Computed values

FC6H4NH2 adsorbed on amorphous SiO2 with 4.1 OH per 100 Å² of surface (surface cell area 1.45 nm²) was studied in ωB97M-V//r2SCAN+rVV10 (remark: not checked against measurements; one patch of a glass that a learned potential made; the slab has a lower form), where its molecular adsorption energy (negative if bound) equals -1.15 eV.